{"formula": "bare TiSi2 (001) substrate (C54 phase)", "case": "Zr atom (bonded to 3 N and 5 C, and to Si of the surface) of intact adsorbed ZrCp(NMe2)3, coverage 0.64 per nm²", "xc": "RPBE ΔSCF on r²SCAN+rVV10 geometries", "remark": "not checked against measurements; the thin slab distorts; the surface is metastable, as it has a lower form; at best metastable, as a reacted form is lower; less sure for a transition metal in a compound", "core-level Zr 3d5/2 binding-energy shift (relative to Zr bonded to 3 N and 5 C in gaseous ZrCp(NMe2)3, after adding the adsorbate-free surface's work function) [eV]": -0.70}
{"formula": "elementary step Mo((CH3)3CN)2Cl2* → Mo(CH3C(CH2)(CH3)N)((CH3)3CN)Cl2* + H* on an Zn-precovered (14.3 nm⁻²) Mo(110) slab", "case": "1.75 nm² cell", "xc": "harmonic transition-state theory on optB88-vdW//rev-vdW-DF2", "remark": "the same calculation in rev-vdW-DF2 missed its lab check on clean surfaces' barriers; an adsorbed state may be short-lived; may be too fast, as any rise to the separated fragments isn't counted", "log10(k_f/s⁻¹) at 200 °C": -4.8, "log10(k_f/s⁻¹) at 300 °C": -1.8, "log10(k_f/s⁻¹) at 400 °C": 0.3}
{"formula": "NH2/NH-terminated β-Si3N4(0001) (6.0 NH2 nm⁻², 6.0 NH nm⁻²)", "case": "band of the Si-N stretch of NH2 bonded to Si (mixed with the motion of the slab's own bonds; 7 modes per cell) at the reacting site before the step N-H* + MoF6 → N-MoF5* + HF, 1.5 nm² cell", "xc": "r²SCAN+rVV10", "remark": "other bonds also changed, which the equation doesn't show", "average length of the bonds undergoing the stretching vibration [Å]": 1.728, "Cartesian harmonic force constant k coupling the two atoms along their bond [eV/Å²]": 20.2}
{"formula": "HfO2 on GaN(0001)", "case": "Ga atom (bonded to 3 N at 1.99 to 2.00 Å; 0.0 Å from the defect's centre; 0.7 Å into the GaN from the interface at the Ga face (0001) of GaN) at a Ga dangling bond (backed by three N) (charge 0; spin moment 1 μB; 0.7 Å into the GaN from the interface at the Ga face (0001) of GaN) in a stack", "xc": "HSE06 ΔSCF", "remark": "atoms' shifts narrowly missed their lab check; one small model of the interface; the mean of any spin-split line", "Ga 2p binding energy shift referenced to the average in the interior of defect-free GaN [eV]": -0.19}
{"formula": "AlNTi2", "sg": "P6_3/mmc, hexagonal", "case": "Re_i diffusion", "xc": "DFT (r2SCAN)", "m_Re at the TS [μ_B]": 0, "saddle-point relaxation volume [Å3]": 10.8, "minimum Re-Ti distance at the transition state [Å]": 2.76, "minimum Re-Al distance at the transition state [Å]": 2.79}
{"formula": "α-quartz SiO2(10-10) with 7.6 vicinal silanols per nm²", "case": "etch step (*O)SiF3 + HF(g) + NH3(g) → *OH + NH3(g) + SiF4(g) (HF breaking the last Si-O back bond, with NH3 as the proton's relay; once the site has reacted with 2 HF), 1.31 nm² cell", "xc": "rev-vdW-DF2//r²SCAN+rVV10", "remark": "r2SCAN+rVV10 missed its lab check on barriers; a higher saddle may lie on the way; a proton is already shared or passed in the adsorbed state", "E_act (adsorbed reactants → TS) [eV]": 1.42}
{"formula": "H-terminated Si(100)-(2×1) with one H per dimer atom", "case": "reaction Si-H* + Si(OEt)4 → Si-OEt* + SiH(OEt)3 (ligand's swap with surface hydrogen), 1.18 nm² cell", "xc": "r²SCAN+rVV10", "remark": "not checked against measurements; a lower path may exist", "E_act (adsorbed reactants → TS) [eV]": 1.37, "saddle-point energy relative to the reactant asymptote [eV]": 0.79, "reverse activation barrier E_a,r with respect to the adsorbed products [eV]": 0.85, "overall activation energy (maximum energy increase from any state to any later state, including desorption) [eV]": 1.37}
{"formula": "ordered AlSb0.5As0.5", "sg": "P-4m2, tetragonal", "case": "Cd replacing Al, an ordered alloy, with the pure elements as reservoirs", "xc": "hybrid DFT (HSE06)", "remark": "not checked against measurements", "midgap formation energy [eV]": 0.99, "preferred defect charge q with the electron chemical potential at mid-gap [e]": -1, "charge-state -1 formation energy (E_F at the VB maximum) [eV]": 1.66}